Crystal; Symmetry; Case; Method; Result
Fe3O2(PO4)2; P21/c; absolute temperature 600 K; r2SCAN+U; "cutoff frequency for 50% of the phonon heat transport in 100 nm grains 69 cm^-1; cutoff frequency for 90% of the phonon heat transport in 100 nm grains 339 cm^-1"
Ni5(SeO3)4Br2; P-1; -; r2SCAN+U; "rms vibrational amplitude of Ni in the a direction at 298 K 0.076 Å; rms displacement u_rms of Ni along [010] at T = 298 K 0.088 Å; rms thermal displacement of Ni atoms parallel to c at 298 K 0.098 Å; rms vibrational amplitude of Se in the a direction at 298 K 0.074 Å; rms displacement u_rms of Se along [010] at T = 298 K 0.084 Å; rms thermal displacement of Se atoms parallel to c at 298 K 0.086 Å"
AgCu3F7; P-1; -; r2SCAN; "rms vibrational amplitude of F in the a direction at 298 K 0.125 Å; rms displacement u_rms of F along [010] at T = 298 K 0.127 Å; rms thermal displacement of F atoms parallel to c at 298 K 0.131 Å"
C24H20BRb; I-42m; -; r2SCAN; "refractive index for light polarized perpendicular to the c axis 1.656; refractive index for light polarized along the c axis 1.640"